With RPBE on r2SCAN geometries, we obtain for one impact of a neutral 5 eV Cl atom on Si(100)-(2×1):Cl with one Cl per dimer Si atom (normal-incidence trajectory, lateral offset 1.91 Å from Si (1.2 Å below top) and 0.14 Å from Si (2.5 Å below top), T = 0 K) (remark: not checked against measurements; one trajectory, not a mean) a lasting energy change (of the relaxed slab holding the Cl and whatever left it, at rest, over the untouched slab and the free projectile) of -0.70 eV.

Calculations on one impact of a neutral 50 eV Ar atom on bare m-HfO2(-111) surface (incidence at 30° to the normal, projectile path 0.55 Å from Hf 1.2 Å under the surface top and 1.68 Å from O 0.6 Å under the surface top, 0 K slab) with RPBE on r2SCAN geometries (remark: not checked against measurements; one trajectory, not a mean) yield a lasting energy change (of the relaxed slab and whatever left it, at rest, over the untouched slab and the free projectile) of 3.21 eV.